First-principles data

Compound  Case  Functional  Remark  Transition level above valence band of amorphous InGaZn4O7 (+5/+3) [eV]  Transition level above valence band of amorphous InGaZn4O7 (+5/+2) [eV]
N-on-O substitutional defect near the amorphous Al₂O₃/amorphous InGaZn₄O₇ heterointerface  6.4 Å into the amorphous InGaZn4O7 from interface 1  HISS  one site in one model; a nearby site is lower; a lower state of another sort isn't counted; includes a wider rearrangement of the stack; the same calculation in HSE06 missed its lab check  1.81  1.76